Calculated properties

| compound | space group | case | theory | remark | ²⁹Si HFC Axx (principal value of smallest magnitude) [MHz] | intermediate-magnitude principal value of the ²⁹Si hyperfine tensor [MHz] | largest-magnitude principal value of the ²⁹Si hyperfine tensor [MHz] |
|---|---|---|---|---|---|---|---|
| diamond cubic Si | Fd3̄m | Zn–vacancy pair (Vac_Si–Zn_Si), charge -2, spin 1, about C3v symmetry, nucleus: Si with 4 Si at 2.35 to 2.37 Å, 2.37 Å from the atom with the most spin, mean of 6 alike | HSE06 | rough, as it's sensitive to the k-mesh; the isotropic part lacks core polarization | -5.69 | -6.44 | -12.4 |
| β-Si₃N₄ | - | O-Ge pair (O_N–Ge_Si), charge 0, spin 1/2, on the N site with 3 Si at a mean 1.73 Å, about Cs symmetry, nucleus: Si with 4 N at 1.71 to 1.76 Å, 2.78 Å from the atom with the most spin, mean of 2 alike | HSE06 | this charge is never the stable one; the isotropic part lacks core polarization | 0.09 | 0.34 | -3.09 |
| alpha-quartz SiO₂ | - | O-Hf pair (Oᵢ–Hf_Si), charge -1, spin 1/2, about C1 symmetry, nucleus: Si with 5 O at 1.65 to 1.79 Å, 1.79 Å from the atom with the most spin | HSE06 | the isotropic part lacks core polarization | 40.7 | 44.2 | 45.3 |
| 4H-SiC | P6₃mc | substitutional Al on the Si site, 4H polytype, charge 0, spin 1/2, on the hexagonal site of Si, about C1 symmetry, nucleus: Si with 4 C at 1.85 to 1.90 Å, 1.85 Å from the atom with the most spin, mean of 2 alike | HSE06 | the cell is far too small for this state; sensitive to the k-mesh; the isotropic part lacks core polarization | 11.0 | 11.7 | 12.0 |